DFT results

Crystal, Symmetry, Case, experimental value, Theory, Remark, Result
Cd5SnO6, -, sheet, -, DFT (PBE), doubtful, CBM depth below vacuum 3.5 eV
iron palladium, R-3m, -3% (0001) biaxial strain, "unstrained FePd (CuAu (L1_0) type, ordered, P4/mmm): ordered moment = 2.9 μB (for Fe, extrapolated to 0 K, neutron diffraction and magnetization)", DFT (PBEsol), -, "density of electronic states g(E) within roughly 0.2 eV on either side of the Fermi level 0.719 states/eV per atom; Fermi velocity averaged over the Fermi surface 4.484 10⁵ m/s; degree of spin polarisation around E_F -54.53 %; maximum local spin moment 2.765 Bohr magnetons; E(ε) − E(0) 30.56 meV/atom; average in-plane normal stress (+ tensile, − compressive) -13.34 GPa"
intermetallic TiMo3Co8, P-4m2, -, -, DFT (PBEsol), -, mass per unit volume 9.605 g/cm^3; ⟨d_NN⟩ 2.427 Å; a-axis lattice constant 4.623 Å; c-axis lattice parameter 6.529 Å; Mo-site bond length averaged over the 16 nearest neighbours 2.737 Å
Cs2PbS3 (cesium lead sulfide), Cmcm, -, -, RPBE, doubtful, harmonic mean of the directional hole effective masses 0.813 m_e